First-principles data

At the DFT (r2SCAN) level, BaAgSn [P2_13] shows a density of states within about 0.4 eV of the Fermi level of 0.536 states/eV per atom.
According to r²SCAN-L, W3Sn [Pm-3n] has a density of states within about 0.4 eV of the Fermi level of 0.532 states/eV per atom.
According to hybrid DFT (HSE06), C_B in Mg2Rh5AlB2 [P4/mbm] (1 out of 8) has a density of states within about 0.4 eV of the Fermi level of 0.208 states/eV per atom.
At the DFT (r2SCAN) level, V_C^× (site 5 of 6) in Nb3WSi2C6 [P3m1] (calculated in a cell of 36 atoms) shows a density of states within about 0.4 eV of the Fermi level of 0.417 states/eV per atom.
According to rev-vdW-DF2, Sn_Bi in PtPb3Bi [P4_2/mnm] (1 out of 8) has a density of states within about 0.4 eV of the Fermi level of 0.458 states/eV per atom.
At the DFT (r2SCAN) level, a neutral Au vacancy (next to 6 Ag, 4 Au and 2 Cu) in Au6Ag5Cu [Immm] (36-atom cell) shows a density of states within about 0.4 eV of the Fermi level of 0.261 states/eV per atom.
According to hybrid DFT (HSE06), Li_Pd (site 1 of 3) in Sr2Pd4ZnP3 [C222] (1 out of 12) has a density of states within about 0.4 eV of the Fermi level of 0.317 states/eV per atom.
At the DFT-PBEsol level, Pt_Ag^× in Pt2AgGa2 [P4/mbm] (calculated in a cell of 30 atoms) shows a density of states within about 0.4 eV of the Fermi level of 0.230 states/eV per atom.
According to hybrid DFT (HSE06), Cu_Mg in Mg3RhPd2Ga3 [P-62m] (1 out of 9) has a density of states within about 0.4 eV of the Fermi level of 0.336 states/eV per atom.
According to rev-vdW-DF2, Pt substituting for Cu in MgNi2Cu3 [C2/m] (1 in 18) has a density of states within about 0.4 eV of the Fermi level of 0.646 states/eV per atom.
According to DFT (LDA), Ca3Ni2Zn2Sb4 [P-3m1] has a density of states within about 0.4 eV of the Fermi level of 0.553 states/eV per atom.
According to hybrid DFT (HSE06), Sn_Ca^× (next to 2 In, 3 Ir and 8 Sn) in Ca2Ir2InSn3 [Cm] (calculated in a cell of 32 atoms) has a density of states within about 0.4 eV of the Fermi level of 0.301 states/eV per atom.
According to DFT (r2SCAN), a neutral B vacancy (9-fold site) in MoMn2B4 [Immm] (35-atom cell) has a density of states within about 0.4 eV of the Fermi level of 0.307 states/eV per atom, a spin polarisation near the Fermi level of -17.54 %, a net spin moment of the cell of 22.77 μB and a largest spin moment on one atom of 2.677 μB.
According to r²SCAN+SOC, Sc substituting for Ta in HfTaVSi6 [P2] (1 in 4) has a density of states within about 0.4 eV of the Fermi level of 0.296 states/eV per atom.
At the hybrid DFT (HSE06) level, Cd_Ga (10-fold site) in ScPdGa4 [P2_1/m] (1 out of 16) shows a density of states within about 0.4 eV of the Fermi level of 0.248 states/eV per atom.
At the DFT-PBEsol level, S_Te (site 2 of 2) in ScTe (scandium monotelluride) [P6_3/mmc] (dopant: S, 6.25%) (remark: doubtful: the average over energy may be far from the value at the Fermi level itself, and can even change the other way) shows a density of states within about 0.4 eV of the Fermi level of 0.642 states/eV per atom.
At the DFT (r2SCAN) level, Cu_Ni^× in Co2NiCuAl4 [Amm2] (calculated in a cell of 32 atoms) shows a density of states within about 0.4 eV of the Fermi level of 0.440 states/eV per atom.
According to r²SCAN+SOC, ZrWTi3C5 [R3m] has a density of states within about 0.4 eV of the Fermi level of 0.245 states/eV per atom.
At the hybrid DFT (HSE06) level, As_Ni^× (4-fold site) in La2PdNi3As4 [P-4m2] (calculated in a cell of 30 atoms) shows a density of states within about 0.4 eV of the Fermi level of 0.290 states/eV per atom.
At the r²SCAN+SOC level, La2RuNi3Si4 [P-4m2] shows a density of states within about 0.4 eV of the Fermi level of 0.457 states/eV per atom.
At the MS-PBEl level, Ca2Pd2Cu [Immm] shows a density of states within about 0.4 eV of the Fermi level of 0.350 states/eV per atom.
At the DFT (r2SCAN) level, Si6C5Ge [P-4m2] (remark: doubtful: the cell's symmetry or starting geometry may have kept it from a lower structure) shows a density of states within about 0.4 eV of the Fermi level of 0.111 states/eV per atom.
At the DFT (r2SCAN) level, Nb substituting for V in Ti3VN4 [Cmmm] (1 in 4) shows a density of states within about 0.4 eV of the Fermi level of 0.460 states/eV per atom.
According to DFT (r2SCAN), La6P5S [C2/m] has a density of states within about 0.4 eV of the Fermi level of 0.202 states/eV per atom.